We ran MACE-MPA-0 (machine-learned potential) on Zn3InGaO6 (R3m) and found that its formation energy per atom is -1.7 eV per atom.
When HfAgNiCu (Pmmm) is calculated with DFT (LDA), the formation energy per atom is -0.1 eV per atom.
When MgBeCu2F8 (P-1) is calculated with MS2 (remark: doubtful: it includes the strain energy of another functional's geometry), the formation energy per atom is -2.4 eV per atom.
When CaCu2S2 (P-3m1) is calculated with DFT (r2SCAN), the formation energy per atom is -1.1 eV per atom.
When Lu2Ga2SiGe3O14 (C2/m) is calculated with DFT (r2SCAN), the formation energy per atom is -2.4 eV per atom.
We ran SCAN+rVV10 on In6GaP3As4 (R3m) and found that its formation energy per atom is -0.3 eV per atom.
We ran DFT (r2SCAN) on Li3Sc3Ag3Al2Ga (Imm2) and found that its formation energy per atom is -0.4 eV per atom.
When InSbTe2 (P4/mmm) is calculated with hybrid DFT (HSE06) (remark: doubtful), the formation energy per atom is -0.2 eV per atom.